First-principles data

With r2SCAN+rVV10, we obtain for a 5-atom Nb cluster on α-cristobalite SiO2(101) with 2.4 OSiMe3 and 2.4 OH per nm² (lowest form found, unreacted with the surface) (remark: this method missed its lab check; may include a change of the surface itself; an atom lies within the surface; rests on an intact structure that is metastable against reacting with the surface) a formation energy per atom relative to the bulk metal of 2.91 eV, an E_bind per atom, free-atom reference (positive = stable) of 3.85 eV and a fragmentation energy, N → 3 + 2 atoms, both fragments adsorbed of 4.91 eV.

With HSE06 on r2SCAN geometries, we obtain for an O atom (bonded to 4 In; to 3 In without the defect; 2.73 Å from the defect) at an O vacancy holding one H (charge -1; as H on metal; the missing O was bonded to 4 In; nearest metals In at 1.7 Å, In at 2.4 Å, In at 2.4 Å, In at 2.8 Å and Zn at 3.4 Å) in In-Zn-O in the amorphous phase (In:Zn at. ratio 5:1) (remark: such values missed their lab check; a learned potential made the glass; metals trap two of the electrons, and in HSE06 such forms are almost never as stable as charge +1) a ¹⁷O quadrupolar coupling constant C_Q of -2.18 MHz.

Calculations on the (P(Ge)–V(Ge)) defect complex in diamond-cubic germanium (space group Fd-3m, no. 227) (at the measured lattice, charge -2, spin 1/2, about Cs symmetry, nucleus: Ge with 4 Ge at 2.45 to 2.46 Å, 4.32 Å from the atom with the most spin, mean of 2 alike) with r2SCAN on HSE06 geometries (remark: probably depends on the cell's size; sensitive to the k-mesh) yield a N↑ − N↓ in the atom's Voronoi cell of 0.017 electrons.

Calculations on the point defect Ru(Ti) in rutile titanium dioxide (net spin 1 μB at charge -1 and 0 μB at charge -2) with HISS (remark: depends on the cell's size; the host also self-traps holes; such values missed their lab check) yield a spectral width of the emission at T = 0 K (h⁺ capture, initial q = -2) of 0.52 eV.

With PBEsol, we obtain for the polar Pca2₁ phase of ZrO2 with 6.25 cat.% Al and 6.25 cat.% Ta (clamped to the polar phase's (001) plane at -2% biaxial strain, in its own lowest orientation, one quasi-random Zr28Al2Ta2O64 cell) (remark: not checked against measurements) a relative energy (polar Pca2_1 film = 0) of -13.7 meV per formula unit.

With PBEsol on HSE06 geometries, we obtain for the (In(Ga)–Mn(Ga)) defect complex in wurtzite gallium nitride (charge -1, spin 5/2, about Cs symmetry) a spin population summed over all Ga atoms of 0.17 electrons, a spin population summed over all In atoms of 0.01 electrons, a spin population summed over all Mn atoms of 4.33 electrons and a spin population summed over all N atoms of 0.49 electrons.

With r2SCAN on PBEsol geometries, we obtain for fluorine atoms randomly occupying nickel lattice sites in nickel monoaluminide (NiAl) (space group Pm-3m, no. 221) (2.8 per 100 lattice sites, or 6% of the Ni sites) (remark: many defects may have changed form on relaxing) a Fermi-level DOS per atom of 0.37 states/(eV atom).

With r2SCAN+rVV10, we obtain for one triplet O2 molecule in amorphous-phase Al3O3N (at one cell's lowest site, centred 2.15 Å from the nearest atom of the undisturbed glass, closest contact O to Al 1.95 Å, at rest) (remark: a learned potential made the glass; bonds of the glass change; the search can miss sites where the gas takes an electron or reacts; the gas is partly an ion, which semilocal DFT favours; some of the gas's spin passes to the glass) a molecular Bader charge of -1.04 e, a proportion of the isolated molecule's spin that remains localised on it of 0.45, a guest molecule bond length of 1.340 Å, a largest shift in position of a host atom of 0.38 Å and a glass strain energy of 2.68 eV.